Crystal, Space group, Case, Functional, Remark, Result
Al5NiCoTi4, Pm, -, DFT-PBEsol, -, DOS within ~0.4 eV of EF 0.616 states/eV per atom; G_VRH 77.66 GPa; E_VRH 192.8 GPa; ω_max(Γ) of the simulation cell 378.8 cm^-1; Ti4Co2Al5–Ti4Ni2Al5 mixing energy (P2/m endmembers as reference) -3.136 meV per atom; ν_VRH 0.241
MgZnGaAl2, I4mm, "In substituting for Al, 1 in 10", DFT (LDA), -, DOS within ~0.4 eV of EF 0.237 states/eV per atom
indium monobismuthide, P-6m2, -, DFT (r2SCAN), "doubtful: the cells may differ in a second way, such as a distortion that only some of them made, so their differences needn't come from the stated change", DOS within ~0.4 eV of EF 0.509 states/eV per atom
Pd4ScLa2Sb3, C222, "Y atom occupying a La lattice site, 1/6 substitution", DFT (r2SCAN), -, DOS within ~0.4 eV of EF 0.473 states/eV per atom
Zn4Pt2Rh, I4/mmm, "neutral antisite Rh on the Zn sublattice, 28-atom host supercell", DFT (r2SCAN), -, DOS within ~0.4 eV of EF 0.348 states/eV per atom
MgPt9Al2, P4/mmm, "Cd substituting for Al, 1 in 8", r2SCAN+SOC, -, DOS within ~0.4 eV of EF 0.653 states/eV per atom
ZrTi2VN4, R-3m, "S substituting for N (next to 3 Ti and 3 Zr), 1 in 16", r2SCAN+D3(BJ)-ATM, -, DOS within ~0.4 eV of EF 0.476 states/eV per atom; spin polarisation near the Fermi level 24.15 %; cell spin magnetic moment 5.047 μB; maximum atom-resolved spin moment 1.515 μB
Ti3Si2, P4/mbm, -, r2SCAN+rVV10, -, DOS within ~0.4 eV of EF 0.729 states/eV per atom
Fe5Si, Cmmm, "Ga atom occupying a Si lattice site, 1/6 substitution", DFT (r2SCAN), -, DOS within ~0.4 eV of EF 0.611 states/eV per atom; spin polarisation near the Fermi level -22.20 %; cell spin magnetic moment 69.52 μB; maximum atom-resolved spin moment 2.555 μB
Nb2GaC, R-3m, "Cd substituting for Ga, 1 in 7", vdW-DF3-opt2, -, DOS within ~0.4 eV of EF 0.445 states/eV per atom
Ir4LaSrGe4, P4/mmm, -, DFT-PBEsol, -, DOS within ~0.4 eV of EF 0.379 states/eV per atom
L12 InPt3, Pm-3m, "Sn atom occupying a Pt lattice site, 1/24 substitution", DFT (r2SCAN), -, DOS within ~0.4 eV of EF 0.498 states/eV per atom
InMg8, I4/mmm, "neutral N at an interstitial site, 27-atom host supercell", SG4, -, DOS within ~0.4 eV of EF 0.411 states/eV per atom
In6Co, P4/mmm, "Zn atom occupying an In lattice site (site 1 of 3), 1/24 substitution", HSEsol, -, DOS within ~0.4 eV of EF 0.473 states/eV per atom
SnCu3, P63/mmc, "Mg atom occupying a Sn lattice site, 1/6 substitution", DFT (r2SCAN), -, DOS within ~0.4 eV of EF 0.279 states/eV per atom
sudovikovite (platinum(IV) selenide), -, -, HISS, -, DOS within ~0.4 eV of EF 0.176 states/eV per atom
Nb3ZrC4, R-3m, -, DFT (r2SCAN), -, DOS within ~0.4 eV of EF 0.322 states/eV per atom
Sn4AgNi2, R-3m, "Pt atom occupying a Ni lattice site, 1/8 substitution", DFT (r2SCAN), -, DOS within ~0.4 eV of EF 0.348 states/eV per atom
Pt7Cu, Fm-3m, -, TASK, -, DOS within ~0.4 eV of EF 1.107 states/eV per atom
GaCo2Y2, P4/mbm, "neutral vacancy on the Y sublattice, 30-atom host supercell", DFT (r2SCAN), -, DOS within ~0.4 eV of EF 0.730 states/eV per atom; spin polarisation near the Fermi level -27.91 %; cell spin magnetic moment 13.98 μB; maximum atom-resolved spin moment 1.737 μB
AgPdMgSr, R3m, -, DFT (LDA), -, DOS within ~0.4 eV of EF 0.387 states/eV per atom
epsilon-Ti2N, P42/mnm, "C substituting for N, 1 in 8", DFT (LDA), -, DOS within ~0.4 eV of EF 0.540 states/eV per atom
Pt2TiMgSr, I-4m2, "Cd atom occupying a Mg lattice site, 1/5 substitution", OFR2, -, DOS within ~0.4 eV of EF 0.881 states/eV per atom
PtZr2Ge2, P4/mbm, "neutral vacancy on the Zr sublattice, 30-atom host supercell", vdW-DF-cx, "doubtful: the average over energy may be far from the value at the Fermi level itself, and can even change the other way", DOS within ~0.4 eV of EF 0.482 states/eV per atom